WSiC2 (P3m1, trigonal), neutral carbon-on-silicon antisite (C_{Si}) (site 1 of 2), supercell size: 32 atoms
functional: DFT (PBE)
average DOS within approximately ±0.4 eV of the Fermi level: 0.296 states/eV per atom